First-principles data

Q: What does r²SCAN give for monoclinic HgS3Te (space group P21/c, #14)?
A: The E_form is -0.04 eV per atom.

Q: What does r²SCAN give for monoclinic MnMo2W2 (space group C2/m, #12)?
A: The E_form is 0.08 eV per atom.

Task: estimate the r²SCAN+U result for orthorhombic MgO3V (space group Imma, #74).
Answer: bulk modulus B_0 113 GPa

Task: estimate the r²SCAN result for orthorhombic B4Mn2W (space group Imm2, #44).
Answer: E_form -0.34 eV per atom